Calculations on Al1 Au1 Pd6 (P4/mmm, #123) with PBEsol yield a density ρ of 12.17 g/cc, a mean NN distance of 2.710 angstrom, a lattice parameter a of 3.916 angstrom, a c of 7.677 angstrom and a ⟨d⟩ from the Al site to its 12 NNs of 2.716 angstrom.

Calculations on ordered PbHf0.5Ti0.5O3 (Pmm2, #25) with PBEsol yield a density ρ of 9.125 g/cc, a mean NN distance of 2.036 angstrom, a lattice parameter a of 4.013 angstrom, a cell parameter along the b axis of 7.930 angstrom and a ⟨d⟩ from the Hf site to its 6 NNs of 2.076 angstrom.